Compound	Case	Theory	Remark	Segregation energy from a substitutional site in bulk CuAl2 (negative if bound) (most stable site) [eV]
W occupying a Cu site at the coincidence-site-lattice Σ5 (310)[001] symmetric tilt boundary in θ-CuAl2	solute coverage of one atom per 0.91 nm²	PBEsol	not checked against measurements; the solute relaxes over 1 Å off that site	-0.05